Simulation summary

PBEsol gives defect chalcopyrite CdIn2Te4 (No. 82) a cell parameter a of 6.234 Å and a c lattice constant of 12.42 Å. Experiment gives it a = 6.205, c = 12.4 Å (thiogallate).
PBE gives the point defect Al(Ge) (site 3 of 3) in monoclinic ordered Ge1.5Si1.5N4 (No. 6) (x_Al = 16.7%) a cell parameter a of 7.900 Å, a unit-cell parameter b of 3.012 Å, a c lattice constant of 7.904 Å, an average of the 4 shortest interatomic distances from the doping site of 1.839 Å and a volume change per atom of 0.265 %.
PBEsol predicts that trigonal CrN3Ti2 (No. 164) has a cell parameter a of 2.970 Å, a c lattice constant of 7.057 Å, a mass density of 5.847 g/cm3, a mean NN distance of 2.069 Å and a closest atom–atom distance of 2.043 Å.
PBE gives the point defect Zn(Ag) (next to 3 Br and 3 Cl) in trigonal Ag3Br2Cl (No. 164) (site fraction 1/12) a cell parameter a of 4.084 Å, a c lattice constant of 9.925 Å, an average of the 6 shortest interatomic distances from the doping site of 2.757 Å and a volume change per atom of -0.271 %.
rev-vdW-DF2 gives orthorhombic FNPbSn (No. 25) a cell parameter a of 3.566 Å, a unit-cell parameter b of 4.278 Å, a c lattice constant of 4.967 Å, a mass density of 7.866 g/cm3, a mean NN distance of 2.275 Å and a mean spacing of neighbouring layers of 4.967 Å.
PBE predicts that the point defect N(O) in trigonal O2Ti (No. 152) (site fraction 1/18) has a cell parameter a of 5.747 Å, a c lattice constant of 6.377 Å, an average of the 2 shortest interatomic distances from the doping site of 1.904 Å and a volume change per atom of 0.902 %.